DFT results

formula, system, theory, remark, result
single Cr atom on freestanding 1T-HfS2 monolayer with one S vacancy in the top S layer, "adsorbed from above, 47-atom sheet supercell", HSE06+rVV10 on r2SCAN+rVV10 geometries, -, HOMO energy relative to the vacuum level on the atom's side -4.92 eV; E_LUMO vs. vacuum level on the side with the atom -4.64 eV
single Al adatom on a free-standing h-BN monolayer containing a divacancy, "adsorption site, 70-atom periodic sheet", HSE06+rVV10 on r2SCAN+rVV10 geometries, -, HOMO energy relative to the vacuum level on the atom's side -4.76 eV; E_LUMO vs. vacuum level on the side with the atom -2.56 eV
"one Ni atom on suspended single-layer 1T-SnS2 with a closest-spaced pair of V_S, one per face", "adsorption site, 46-atom periodic sheet", HSE06+rVV10 on r2SCAN+rVV10 geometries, -, HOMO energy relative to the vacuum level on the atom's side -6.39 eV; E_LUMO vs. vacuum level on the side with the atom -4.79 eV
Hf adatom on freestanding 1T-PtSe2 (monolayer) with an isolated Pt vacancy, "adsorbed from above, 47-atom sheet supercell", HSE06+rVV10 on r2SCAN+rVV10 geometries, -, HOMO energy relative to the vacuum level on the atom's side -6.01 eV; E_LUMO vs. vacuum level on the side with the atom -4.28 eV
single rhenium adatom on suspended monolayer PtS2 (1T polytype) without defects, "adsorption site, 48-atom periodic sheet", HSE06+rVV10 on r2SCAN+rVV10 geometries, -, HOMO energy relative to the vacuum level on the atom's side -5.96 eV; E_LUMO vs. vacuum level on the side with the atom -4.93 eV
"free-standing monolayer 1H-MoS2 with one S vacancy in the upper face, at 4% biaxial tension", in a periodic sheet of 80 atoms, r2SCAN+rVV10, -, highest filled level relative to the vacuum (upper face) -5.86 eV; lowest empty level relative to the vacuum (upper face) -5.12 eV
"single Au adatom on suspended single-layer 1H-MoS2 containing one S vacancy in its upper face, at 2% biaxial tension", "adsorbed from above, 80-atom sheet supercell", r2SCAN+rVV10, -, HOMO energy relative to the vacuum level on the atom's side -5.16 eV; E_LUMO vs. vacuum level on the side with the atom -4.89 eV
one Sc atom on free-standing monolayer 1T-ZrS2 with one S vacancy in the upper face, "where it lands from above, in a periodic sheet of 47 atoms", r2SCAN+rVV10, -, HOMO energy relative to the vacuum level on the atom's side -4.65 eV; E_LUMO vs. vacuum level on the side with the atom -4.52 eV
one Ir atom on free-standing monolayer h-BN with a six-atom hole (one ring) whose 6 rim atoms each carry one H, "where it lands, in a periodic sheet of 72 atoms", r2SCAN+rVV10, -, HOMO energy relative to the vacuum level on the atom's side -4.84 eV; E_LUMO vs. vacuum level on the side with the atom -3.82 eV
one Pd atom on suspended monolayer 1H-MoS2 where the two S atoms of one column are both exchanged for O, "adsorption site, 81-atom periodic sheet", HSE06+rVV10 on r2SCAN+rVV10 geometries, -, HOMO energy relative to the vacuum level on the atom's side -6.06 eV; E_LUMO vs. vacuum level on the side with the atom -4.18 eV
single tantalum adatom on suspended monolayer SnS2 (1T polytype) without defects, "adsorption site, 48-atom periodic sheet", HSE06+rVV10 on r2SCAN+rVV10 geometries, -, HOMO energy relative to the vacuum level on the atom's side -6.62 eV; E_LUMO vs. vacuum level on the side with the atom -5.33 eV
one Li atom on free-standing monolayer 1T-PtS2 with one S vacancy in the upper face, "where it lands from above, in a periodic sheet of 47 atoms", r2SCAN+rVV10, -, HOMO energy relative to the vacuum level on the atom's side -5.18 eV; E_LUMO vs. vacuum level on the side with the atom -4.69 eV
single lead adatom on suspended monolayer HfSe2 (1T polytype) without defects, "adsorption site, 48-atom periodic sheet", HSE06+rVV10 on r2SCAN+rVV10 geometries, the spin state depends on the k-mesh, HOMO energy relative to the vacuum level on the atom's side -4.46 eV; E_LUMO vs. vacuum level on the side with the atom -4.23 eV
"one Ag atom on suspended single-layer 1T-PtS2 with a closest-spaced pair of V_S, one per face", "adsorption site, 46-atom periodic sheet", r2SCAN+rVV10, -, HOMO energy relative to the vacuum level on the atom's side -5.34 eV; E_LUMO vs. vacuum level on the side with the atom -4.77 eV
one Li atom on free-standing pristine monolayer 1T-HfSe2, "where it lands, in a periodic sheet of 48 atoms", r2SCAN+rVV10, the spin state depends on the k-mesh, HOMO energy relative to the vacuum level on the atom's side -4.63 eV; E_LUMO vs. vacuum level on the side with the atom -4.56 eV
single tungsten adatom on suspended monolayer MoS2 (1H polytype) without defects, "adsorption site, 81-atom periodic sheet", HSE06+rVV10 on r2SCAN+rVV10 geometries, -, HOMO energy relative to the vacuum level on the atom's side -5.00 eV; E_LUMO vs. vacuum level on the side with the atom -4.28 eV
single lithium adatom on suspended monolayer MoTe2 (1H polytype) without defects, "adsorption site, 63-atom periodic sheet", HSE06+rVV10 on r2SCAN+rVV10 geometries, the spin state depends on the k-mesh, HOMO energy relative to the vacuum level on the atom's side -3.91 eV; E_LUMO vs. vacuum level on the side with the atom -3.41 eV
"one Co atom on suspended single-layer 1T-PtSe2 with a closest-spaced pair of V_Se, one per face", "adsorption site, 46-atom periodic sheet", r2SCAN+rVV10, -, HOMO energy relative to the vacuum level on the atom's side -5.14 eV; E_LUMO vs. vacuum level on the side with the atom -4.62 eV
single Ag atom on freestanding 1H-phase WS2 monolayer with both S atoms removed from each of two neighbouring columns, "adsorption site, 77-atom periodic sheet", HSE06+rVV10 on r2SCAN+rVV10 geometries, -, HOMO energy relative to the vacuum level on the atom's side -5.45 eV; E_LUMO vs. vacuum level on the side with the atom -4.58 eV
"one Li atom on free-standing monolayer 1H-WS2 with two S vacancies, one in each face and as close as they can be", "where it lands, in a periodic sheet of 79 atoms", HSE06+rVV10 on r2SCAN+rVV10 geometries, -, HOMO energy relative to the vacuum level on the atom's side -4.93 eV; E_LUMO vs. vacuum level on the side with the atom -4.00 eV
single Ni atom on free-standing monolayer 1H-MoSe2 with a V_MoSe6 vacancy complex (one Mo and its six Se neighbours missing), "adsorption site, 74-atom periodic sheet", HSE06+rVV10 on r2SCAN+rVV10 geometries, -, HOMO energy relative to the vacuum level on the atom's side -5.66 eV; E_LUMO vs. vacuum level on the side with the atom -4.72 eV
single yttrium adatom on suspended monolayer MoTe2 (1H polytype) without defects, "adsorption site, 63-atom periodic sheet", HSE06+rVV10 on r2SCAN+rVV10 geometries, -, HOMO energy relative to the vacuum level on the atom's side -3.97 eV; E_LUMO vs. vacuum level on the side with the atom -3.53 eV
"one W atom on suspended single-layer 1T-PtS2 with a closest-spaced pair of V_S, one per face", "adsorption site, 46-atom periodic sheet", HSE06+rVV10 on r2SCAN+rVV10 geometries, -, HOMO energy relative to the vacuum level on the atom's side -6.20 eV; E_LUMO vs. vacuum level on the side with the atom -5.47 eV
single Pt atom on freestanding 1T-HfS2 monolayer with one S vacancy in the top S layer, "adsorbed from above, 47-atom sheet supercell", HSE06+rVV10 on r2SCAN+rVV10 geometries, -, HOMO energy relative to the vacuum level on the atom's side -7.02 eV; E_LUMO vs. vacuum level on the side with the atom -4.77 eV